DFT results

| formula | space group | case | experiment | method | result |
|---|---|---|---|---|---|
| tetragonal ordered Hg₀.₄Cd₀.₄Zn₀.₂Te | #119 | - | - | HSE06 | calculated direct band gap 0.87 eV; calculated band gap with SOC 0.57 eV |
| triclinic SrGeO₃ | #2 | - | - | r2SCAN | net magnetization 0.0 Bohr magnetons per atom |
| AgIn2SbTe2 | Cm | - | - | r2SCAN+rVV10 | density ρ 5.80 g/cc; energy relative to competing phases 26 meV atom⁻¹; E_coh per atom 2.96 eV atom⁻¹ |
| Zn8PtSc15O32 | C2/m | - | - | HSE06 | density ρ 4.75 g/cc; energy relative to competing phases 49 meV atom⁻¹ |
| monoclinic Ca₅MnO₆ | #12 | V_O⁰ center, O-rich | - | r2SCAN+U | energy of formation 7.0 eV |
| orthorhombic Hf₃Re | #71 | - | - | r2SCAN | V/N 20 Å3/atom |
| orthorhombic KSCN | #62 | - | KSCN (Pbcm): density = 1.886 g/cm³ (printed as relative density) | r2SCAN | density ρ 1.57 g/cc; energy relative to competing phases 47 meV atom⁻¹; E_coh per atom 4.56 eV atom⁻¹ |
| CaZn(CO3)2 | R-3 | - | - | derived from HSE06, and from the study of self-trapping (r2SCAN, with the carrier's self-interaction removed), with any spin-orbit correction | calculated band gap (including any spin-orbit correction) minus the self-trapped hole level depth 4.23 eV |
| BiTaO4 | Pbcn | - | - | r2SCAN | net magnetization 0.0 Bohr magnetons per atom |
| monoclinic AgGeSiP₃ | #9 | - | - | r2SCAN | bulk modulus K 85 GPa |
| monoclinic Mg₄Al₃Cr₄SbS₁₆ | #10 | - | - | HSE06 | calculated band gap E_g 1.1 eV |
| hexagonal Mg₂Ge₃O₈ | #186 | - | - | HSE06 | ΔE_f -2.0 eV atom⁻¹ |
| orthorhombic Sr₃In₂P₄ | #58 | - | - | an optimally tuned hybrid (PBE-based) | optimally tuned α_SR 23.6 %; WF spread Ω for the orbital used to tune the hybrid 3.21 Å² |
| rhombohedral MgHfO₃ | #161 | - | - | r2SCAN+U, scaled to measurement | photoluminescence (PL) emission energy of divalent manganese from r2SCAN with a Hubbard U correction 1.77 eV |
| full-Heusler Ru₂TiGe(110) slab | - | - | - | RPA, on RPBE's structures | H adsorption energy (RPA) -0.84 eV |
| orthorhombic Ac₃Pt₄Ga₄ | #71 | - | - | r2SCAN | net magnetization 0.0 Bohr magnetons per atom |